- Mn2 V6 W1 [C2/m, monoclinic]: r²SCAN stiffness coefficient c11 365 GPa, stiffness coefficient c12 147 GPa, stiffness coefficient c13 180 GPa, stiffness coefficient c22 401 GPa, stiffness coefficient c23 163 GPa, stiffness coefficient c33 352 GPa
- Ag1 Al5 [Pmmm, orthorhombic]: r²SCAN reflectivity (450 nm) 84 %, reflectivity (550 nm) 82 %, reflectivity (633 nm) 83 %, reflectivity (650 nm) 83 %
- As2 P1 Y3 [P-3m1, trigonal]: r²SCAN shear modulus 59.3 GPa, modulus of elasticity in tension 144 GPa, transverse contraction ratio 0.21, density ρ 5.14 g cm⁻³, bulk modulus 84.1 GPa, Ranganathan–Ostoja-Starzewski anisotropy index 0.40
- CsCu2Sc3Te6 [C2/m]: HSE theoretical smallest valence-to-conduction band separation at the same k-point 1.04 eV, theoretical band gap in the presence of spin-orbit coupling 0.47 eV, theoretical smallest direct gap including spin–orbit coupling (SOC) 0.92 eV
- Br6 Ir1 K1 Li1 [P-31c, trigonal]: r²SCAN+rVV10 magnetic polarization J 0.043 T, spin polarization ratio at the Fermi level -99 %
- Ba2 Ir1 Rh3 Sn4 [P-4m2, tetragonal]: r²SCAN formation enthalpy -0.60 eV per atom
- YInSn2 [I4/mmm]: r²SCAN formation enthalpy -0.45 eV per atom
- Co1 Cu1 Y2 [Amm2, orthorhombic]: r²SCAN absorption cross section per unit volume of a small sphere in water from 400 to 700 nm 20 μm²/μm³, absorption cross section per unit volume of a small sphere in water from 700 to 1350 nm 5.8 μm²/μm³
- Ag1 Al2 La1 [Cmcm, orthorhombic]: r²SCAN lanthanum 5d occupation number per atom 2.2, mean energy of the filled lanthanum 5d states measured from the Fermi level -1.72 eV, lanthanum 4f occupation number per atom 0.1, mean energy of the filled lanthanum 4f states measured from the Fermi level -1.44 eV, silver 4d occupation number per atom 9.7, mean energy of the filled silver 4d states measured from the Fermi level -5.60 eV
- Au1 Hf2 Zn16 [R3m, rhombohedral]: r²SCAN ε′(633 nm) 5.3, imaginary part of the relative permittivity at 633 nm 27
- MnCrGeF6 [Cc]: r²SCAN+U cell volume per atom 15.6 Å^3/atom
- Ga1 Hf1 Ni4 [F-43m, cubic]: r²SCAN density of states at the Fermi level with spin-orbit coupling 0.64 per eV per atom
- Cr1 La1 O1 Se2 [C2/m, monoclinic]: r²SCAN shear modulus 52.2 GPa, modulus of elasticity in tension 133 GPa, transverse contraction ratio 0.27, density ρ 6.32 g cm⁻³, bulk modulus 95.2 GPa, Ranganathan–Ostoja-Starzewski anisotropy index 0.12
- GaCr(BO3)2 [R-3]: r²SCAN+U hole effective mass in the ab plane 4.4 m_0, effective hole mass along the crystallographic c axis 2.2 m_0
- FePaTcO6 [P-31c]: r²SCAN+U electron density-of-states effective mass 2.4 m_0, effective DOS Nc (T = 300 K) 9.2e+19 cm⁻³, gap to the next-higher conduction band in the same spin channel 0.03 eV, separation between the spin-up and spin-down conduction band minima 0.19 eV, effective mass of holes 4.7 m_0, m*_DOS,h 6.6 m_0
- Al5 Zr3 [Cmcm, orthorhombic]: r²SCAN incompressibility 112 GPa
- ordered TlIn0.5Al0.5Se2 [C2, monoclinic]: r²SCAN+rVV10 electron effective mass at 6° from c* 0.21 m_0, electron effective mass in a direction tilted 6 degrees from the a axis 1.6 m_0, me* along b 1.9 m_0
- Ag1 Cd1 Cs1 F6 [Imma, orthorhombic]: r²SCAN shifted to the HSE06 gap refractive index extrapolated to infinite wavelength 1.64, high-frequency dielectric constant ε∞ 2.70, real refractive index (589 nm) 1.69, birefringence in the long-wavelength limit 0.242, birefringence at 589 nm 0.288, threshold energy for direct absorption of 1 per micrometer 2.88 eV
- Cl6 Er1 Gd1 [C2, monoclinic]: r²SCAN+rVV10 m*_DOS,h 1.5 m_0, effective density of states at the valence band edge at 300 K 4.6e+19 cm⁻³, valence-band separation Ev1 − Ev2 within the VBM spin channel 0.19 eV, E_VBM − E_VBM(opposite spin) 0.13 eV
- Co1 Gd1 O4 Sr1 [I4mm, tetragonal]: r²SCAN+U hole effective mass in the ab plane 3.3 m_0, effective hole mass along the crystallographic c axis 15 m_0
- Au4 Pd3 Sc1 [Immm, orthorhombic]: r²SCAN formation enthalpy -0.48 eV per atom
- Ba4Ag3Zn [Pmm2]: r²SCAN L* 78, a* coordinate in CIELAB color space 0.00, b* 11, C* value in CIELAB color space 11
- Hf1 Ni1 Te1 [Cmcm, orthorhombic]: r²SCAN+rVV10 density of states at the Fermi level with spin-orbit coupling 0.51 per eV per atom
- CaIn6Ga2 [C2/m]: r²SCAN DOS(EF) 0.37 per eV per atom